DFT results

brown phase BaNd$_2$CuO$_5$
functional: r2SCAN+D3
remark: 4f moments left out
total magnetic moment per atom: 0.11 μB/atom

TlAgSe2 (space group P-31m)
functional: BEEF-vdW
total magnetic moment per atom: 0.00 μB/atom

L21 Ni$_2$MnSn
functional: r²SCAN
total magnetic moment per atom: 1.10 μB/atom
expt.: saturation moment per atom = 0.995 μB (L2_1 Heusler)

La$_5$Si$_3$ (space group No. 140)
functional: vdW-DF2
total magnetic moment per atom: 0.00 μB/atom